First-principles data

Ir incorporated on the Ga sublattice in α-gallium nitride (net spin 1 μB at charge +1 and 2 μB at charge 0) was studied in r2SCAN, where its mass-weighted displacement ΔQ between the charge states (+1/0) equals 2.82 amu^½ Å and its largest displacement of an atom between the charge states (+1/0) equals 0.16 Å.
Mn incorporated on the Hf sublattice in monoclinic hafnium oxide (net spin 3 μB at charge 0 and 4 μB at charge -1) was studied in HSE06, where its mass-weighted displacement ΔQ between the charge states (0/-1) equals 2.55 amu^½ Å and its largest displacement of an atom between the charge states (0/-1) equals 0.24 Å.
Within HSE06, Pt on Si's site next to Sn on Si's site in diamond cubic Si [Fd-3m] (net spin 0 μB at charge 0 and 1 μB at charge -1) (remark: the spin is unsure) is found to have a mass-weighted displacement ΔQ between the charge states (0/-1) of 1.80 amu^½ Å and a largest displacement of an atom between the charge states (0/-1) of 0.09 Å.
Ca incorporated on the Si sublattice in 4H-silicon carbide [P63mc] (on the quasi-cubic site of Si, net spin 1 μB at charge +1 and 2 μB at charge 0) was studied in HISS (remark: the spin is unsure; may be a broken-symmetry spin state), where its mass-weighted displacement ΔQ between the charge states (+1/0) equals 1.18 amu^½ Å and its largest displacement of an atom between the charge states (+1/0) equals 0.12 Å.
A Si self-interstitial in zinc-blende GeSi (an ordered alloy, net spin 1 μB at charge +1 and 0 μB at charge 0) was studied in r2SCAN (remark: one charge is never the lowest (negative U); one charge would lose its carrier to a band), where its mass-weighted displacement ΔQ between the charge states (+1/0) equals 5.48 amu^½ Å and its largest displacement of an atom between the charge states (+1/0) equals 0.71 Å.
A H–O defect pair (H_i–O_i) in alpha-quartz silica [P3221] (net spin 0 μB at charge +1 and 1 μB at charge 0, in a metastable form at charge 0) was studied in HSE06, where its mass-weighted displacement ΔQ between the charge states (+1/0) equals 4.64 amu^½ Å and its largest displacement of an atom between the charge states (+1/0) equals 0.62 Å.
Within HSE06, an O vacancy near the interface of SiO2 on Si0.5Ge0.5(001) at the in-plane lattice constant of Si (4.5 Å into the amorphous SiO2 from interface 2, at a site bonded to 2 Si) (remark: one site in one model; one charge is only metastable; this method missed its lab check; includes rebonding) is found to have a mass-weighted displacement ΔQ between the charge states (+1/0) of 14.6 amu^½ Å.
interstitial H near the interface of amorphous Al2O3 on amorphous In3GaZn2O8 (0.5 Å into the amorphous Al2O3 from interface 2, bonded to 1 O at charge +1, bonded to 1 In + 1 Zn at charge -1) was studied in HSE06 (remark: one site in one model; one charge is only metastable; its depth differs with its charge; this method missed its lab check; includes rebonding), where its mass-weighted displacement ΔQ between the charge states (+1/-1) equals 10.6 amu^½ Å.
Within r2SCAN, a H–O defect pair (H_i–O_i) in β-silicon nitride [P63/m] (net spin 1 μB at charge -2 and 0 μB at charge -3, in a metastable form at charge -2) (remark: one charge is never the lowest (negative U); the pair isn't bound at some charges) is found to have a mass-weighted displacement ΔQ between the charge states (-2/-3) of 1.62 amu^½ Å and a largest displacement of an atom between the charge states (-2/-3) of 0.29 Å.
interstitial O near the interface of HfO2/SiO2 on Si(001) (1.1 Å into the amorphous SiO2 from interface 1, the upper (001) face of Si against SiO2, bonded to 2 Si at charge 0, bonded to 2 Si at charge -2) was studied in HSE06 (remark: one site in one model; one charge is only metastable; the defect moves or rebonds away from this site; not converged with the cell's size; its depth differs with its charge; this method missed its lab check; includes rebonding), where its mass-weighted displacement ΔQ between the charge states (-1/-2) equals 22.6 amu^½ Å.
Within DD-r2SCAN, Ge on N's site in wurtzite AlN [P63mc] (net spin 3 μB at charge +2 and 2 μB at charge +1) is found to have a mass-weighted displacement ΔQ between the charge states (+2/+1) of 1.77 amu^½ Å and a largest displacement of an atom between the charge states (+2/+1) of 0.15 Å.
interstitial H atom in the vicinity of the a-SiO2/a-InGaZnO4 interface (6.0 Å into the amorphous SiO2 from interface 2, bonded to 1 O at charge +1, bonded to 1 Si at charge -1) was studied in HSE06 (remark: one site in one model; one charge is only metastable; its depth differs with its charge; this method missed its lab check; includes rebonding), where its mass-weighted displacement ΔQ between the charge states (+1/-1) equals 13.9 amu^½ Å.
Within r2SCAN, P incorporated on the O sublattice in B1 magnesium oxide (net spin 1 μB at charge +2 and 2 μB at charge +1) (remark: one charge is never the lowest (negative U)) is found to have a mass-weighted displacement ΔQ between the charge states (+2/+1) of 4.91 amu^½ Å and a largest displacement of an atom between the charge states (+2/+1) of 0.73 Å.
Interstitial H in HfZrO4 [Pc] (net spin 0 μB at charge +1 and 1 μB at charge 0) was studied in HSE06 (remark: one charge is never the lowest (negative U)), where its mass-weighted displacement ΔQ between the charge states (+1/0) equals 2.00 amu^½ Å and its largest displacement of an atom between the charge states (+1/0) equals 0.40 Å.
A Rh interstitial in corundum (alumina) (net spin 1 μB at charge 0 and 0 μB at charge -1) was studied in r2SCAN, where its mass-weighted displacement ΔQ between the charge states (0/-1) equals 8.87 amu^½ Å and its largest displacement of an atom between the charge states (0/-1) equals 0.71 Å.
Rh incorporated on the Zn sublattice in wurtzite zinc oxide (net spin 1 μB at charge +2 and 2 μB at charge +1) was studied in DD-r2SCAN, where its mass-weighted displacement ΔQ between the charge states (+2/+1) equals 2.46 amu^½ Å and its largest displacement of an atom between the charge states (+2/+1) equals 0.23 Å.
Within HISS, a Li–vacancy defect pair (Li_Zn–V_O) in IGZO [P2/m] (with its cations ordered, on the O site with 3 In + 1 Zn neighbours at a mean 2.12 Å, net spin 1 μB at charge 0 and 0 μB at charge -1) (remark: one charge is never the lowest (negative U)) is found to have a mass-weighted displacement ΔQ between the charge states (0/-1) of 3.82 amu^½ Å and a largest displacement of an atom between the charge states (0/-1) of 0.20 Å.
A vanadium interstitial in diamond-cubic germanium (net spin 3 μB at charge +2 and 4 μB at charge +1) was studied in DD-r2SCAN, where its mass-weighted displacement ΔQ between the charge states (+2/+1) equals 0.67 amu^½ Å and its largest displacement of an atom between the charge states (+2/+1) equals 0.02 Å.
Within HSE06, interstitial H in the Si4O5N2/Si(001) interface region (8.2 Å into the Si from interface 2, bonded to 2 Si at charge +1, bonded to 1 Si at charge -1) (remark: one site in one model; this method missed its lab check; includes rebonding) is found to have a mass-weighted displacement ΔQ between the charge states (+1/-1) of 4.8 amu^½ Å.
Within HISS, substitutional Hg in diamond (carbon) (net spin 2 μB at charge 0 and 1 μB at charge -1) (remark: the spin is unsure) is found to have a mass-weighted displacement ΔQ between the charge states (0/-1) of 1.05 amu^½ Å and a largest displacement of an atom between the charge states (0/-1) of 0.06 Å.
The B vacancy in cubic boron arsenide [F-43m] (net spin 2 μB at charge -1 and 1 μB at charge -2) was studied in DD-r2SCAN (remark: the spin is unsure), where its mass-weighted displacement ΔQ between the charge states (-1/-2) equals 2.30 amu^½ Å and its largest displacement of an atom between the charge states (-1/-2) equals 0.13 Å.
Ca incorporated on the Zr sublattice in monoclinic zirconia [P21/c] (net spin 0 μB at charge 0 and 1 μB at charge -1) was studied in r2SCAN (remark: one charge is never the lowest (negative U)), where its mass-weighted displacement ΔQ between the charge states (0/-1) equals 6.95 amu^½ Å and its largest displacement of an atom between the charge states (0/-1) equals 1.36 Å.
Within HSE06, near-interfacial V_O in a stack of nitrided SiO2 on the polar basal planes of 4H-SiC (5.5 Å into the amorphous SiO2 from interface 1, the Si face, (0001), of 4H-SiC against nitrided SiO2, at a site bonded to 2 Si) (remark: one site in one model; not converged with the cell's size; this method missed its lab check; includes rebonding) is found to have a mass-weighted displacement ΔQ between the charge states (+2/0) of 18.1 amu^½ Å.
The Ga vacancy in β-gallium oxide (on the Ga site with 4 O neighbours at a mean 1.84 Å, net spin 2 μB at charge -1 and 1 μB at charge -2, in a metastable form at charge -2) was studied in HISS (remark: one charge is never the lowest (negative U)), where its mass-weighted displacement ΔQ between the charge states (-1/-2) equals 2.62 amu^½ Å and its largest displacement of an atom between the charge states (-1/-2) equals 0.21 Å.
Within HSE06, interstitial H atom in the vicinity of the a-HfO2/a-InGaZnO4 interface (1.0 Å into the amorphous InGaZnO4 from interface 1, bonded to 1 O at charge +1, bonded to 1 In + 1 Zn at charge -1) (remark: one site in one model; one charge is only metastable; the glass itself may hold the carrier; this method missed its lab check; includes rebonding) is found to have a mass-weighted displacement ΔQ between the charge states (+1/-1) of 13.4 amu^½ Å.
Within HISS, Pt incorporated on the Ga sublattice in cubic gallium arsenide (net spin 0 μB at charge -1 and 1 μB at charge -2) (remark: the spin is unsure) is found to have a mass-weighted displacement ΔQ between the charge states (-1/-2) of 5.37 amu^½ Å and a largest displacement of an atom between the charge states (-1/-2) of 0.21 Å.
Within HSE06, near-interfacial V_O in an amorphous Al2O3/InGa3Zn2O8 bilayer, both layers amorphous (2.8 Å into the amorphous InGa3Zn2O8 from interface 2, at a site bonded to 3 Ga + 1 Zn) (remark: one site in one model; one charge is only metastable; the glass itself may hold the carrier; a lower structure may be missing; this method missed its lab check; includes rebonding) is found to have a mass-weighted displacement ΔQ between the charge states (+2/0) of 30.8 amu^½ Å.
The Si vacancy in hafnon (hafnium silicate) (net spin 1 μB at charge -3 and 0 μB at charge -4, in a metastable form at charge -4) was studied in HISS (remark: one charge is never the lowest (negative U)), where its mass-weighted displacement ΔQ between the charge states (-3/-4) equals 4.65 amu^½ Å and its largest displacement of an atom between the charge states (-3/-4) equals 0.28 Å.
Within HSE06, an O vacancy near the interface of GeO2 on Ge(001) (4.9 Å into the amorphous GeO2 from interface 2, at a site bonded to 2 Ge) (remark: one site in one model; a metastable level; this method missed its lab check; includes rebonding) is found to have a mass-weighted displacement ΔQ between the charge states (-1/-2) of 16.8 amu^½ Å.
Within HSE06, interstitial H near the interface of Si3N4 on the polar faces of GaN (0.2 Å into the amorphous Si3N4 from interface 2, the N face, (000-1), of GaN against Si3N4, bonded to 1 N at charge +1, bonded to 1 N at charge -1) (remark: one site in one model; the H stays a proton, with its electrons on the stack's own atoms; its depth differs with its charge; this method missed its lab check; includes rebonding) is found to have a mass-weighted displacement ΔQ between the charge states (+1/-1) of 10.8 amu^½ Å.
a near-interface hydrogen interstitial in Al2O3/4H-SiC(0001) (3.7 Å into the amorphous Al2O3 from interface 1, the Si face, (0001), of 4H-SiC against Al2O3, bonded to 1 O at charge +1, bonded to 2 Al at charge -1) was studied in HSE06 (remark: one site in one model; one charge is only metastable; its depth differs with its charge; this method missed its lab check; includes rebonding), where its mass-weighted displacement ΔQ between the charge states (+1/0) equals 4.6 amu^½ Å.